Simulation summary

We ran rev-vdW-DF2//r2SCAN+rVV10 on the ligand transfer F* + SiCl(CH3)3 → Cl* + SiF(CH3)3, which hands Cl to a top Al atom (originally bonded to 4 F and 2 O) on amorphous AlOF (1.39 nm² cell) (remark: not checked against measurements; one site of one small amorphous model; the starting site has a lower form) and found that its energy of the deepest minimum found relative to the separated reactants is -1.44 eV and its E(separated products) − E(most strongly bound state found) is 1.40 eV.
We ran ωB97M-V//r2SCAN+rVV10 on the ligand transfer F* + TiBr4 → Br* + TiFBr3, which hands Br to a top Ga atom (originally bonded to 3 F and 2 O) on fluorinated beta-Ga2O3(010), 11.6 F/nm² (1.37 nm^2 surface supercell) (remark: not checked against measurements; the surface is metastable, as it has a lower form) and found that its energy of the deepest minimum found relative to the separated reactants is -2.41 eV and its E(separated products) − E(most strongly bound state found) is 1.61 eV.
We ran RPBE//r2SCAN+rVV10 on the ligand transfer F* + BCl3 → Cl* + BFCl2, which hands Cl to a top Li atom (originally bonded to 5 F) on LiF(100) (1.18 nm^2 surface supercell) (remark: not checked against measurements) and found that its energy of the deepest minimum found relative to the separated reactants is -0.06 eV and its E(separated products) − E(most strongly bound state found) is -0.03 eV.
When the ligand transfer F* + Al(CH3)3 → CH3* + AlF(CH3)2, which hands CH3 to a top Hf atom (originally bonded to 5 F and 1 O) on amorphous HfO2 (6.7 F nm⁻²) (1.19 nm^2 surface supercell) is calculated with ωB97M-V//r2SCAN+rVV10 (remark: not checked against measurements; one patch of a glass that a learned potential made; the surface is metastable, as it has a lower form), the energy of the deepest minimum found relative to the separated reactants is -2.18 eV and the E(separated products) − E(most strongly bound state found) is 2.33 eV.